Calculated properties

Crystal & Case & Functional & Remark & Activation energy of the vacancy hop relative to Zr's own (barrier difference less binding) [eV] \\
\hline
Al on Zr's site in amorphous Ru50Zr50 & mean over sites & r2SCAN & this method missed its lab check; a learned potential made the glass; only 1 site gave a value; sites were chosen for an easy hop of the host's atom & -0.02 \\
Ru on Zr's site in amorphous Ni50Zr50 & mean over sites & r2SCAN & this method missed its lab check; a learned potential made the glass; only 1 site gave a value; sites were chosen for an easy hop of the host's atom & 0.94 \\
Cu atom occupying an Zr site in amorphous Zr41Si11N48 & site-averaged & r2SCAN & not checked against measurements; a learned potential made the glass; other atoms move most in some hops; some hops don't start from their lowest state; some hops differ from the host atom's; only 2 sites gave a value; sites were chosen for an easy hop of the host's atom & -1.38 \\
Ru atom occupying an Zr site in amorphous Zr41Si11N48 & site-averaged & r2SCAN & not checked against measurements; a learned potential made the glass; some hops don't start from their lowest state; some hops end in hardly any well; some hops differ from the host atom's; sites were chosen for an easy hop of the host's atom & -0.51 \\
Cu atom occupying an Zr site in amorphous Ni50Zr50 & site-averaged & RPBE on r²SCAN geometries & the same calculation in r2SCAN missed its lab check; a learned potential made the glass; only 1 site gave a value; sites were chosen for an easy hop of the host's atom & 0.42 \\